Simulation summary

Calculations on O vacancy with added F near the amorphous HfO₂/amorphous In₂O₃ interface (z = 2.4 Å into amorphous In₂O₃, with z = 0 at interface 1) with r²SCAN (remark: one site in one model; a lower structure may be missing; not checked against measurements) yield a fluorine binding energy with respect to interstitial F 5.8 Å into amorphous In₂O₃ (positive = bound), Fermi level at the valence-band maximum of amorphous In₂O₃ of 0.33 eV, an energy to release F to an interstitial site 5.8 Å into amorphous In₂O₃, Fermi level at mid-gap of amorphous In₂O₃ of 1.27 eV and a binding energy relative to interstitial F 5.8 Å into amorphous In₂O₃, bound positive, Fermi level at the amorphous In₂O₃ conduction band edge of 1.27 eV.